| compound | symmetry | case | theory | result |
|---|---|---|---|---|
| ordered GaSe0.5S0.5 | P-6m2, no. 187 | +1% strain applied along the [1-100] axis | GLLB-SC | hole mass (harmonic mean over directions) 0.357 m_e |
| Hf2S3O | P2_1, no. 4 | (001) plane strained biaxially by -1.2% | DFT-PBE | hole mass (harmonic mean over directions) 0.537 m_e; energy relative to the unstrained cell 3.013 meV/atom; mean in-plane stress, positive in tension -2.060 GPa |